We ran r2SCAN on Li$_{\mathrm{Au}}$ (site 2 of 3) in AgAu$_{4}$Ga$_{3}$La$_{2}$ in C222, no. 21 (1 in 12) and found that its N(E) within ~0.4 eV of E$_{F}$ is 0.550 states/eV per atom.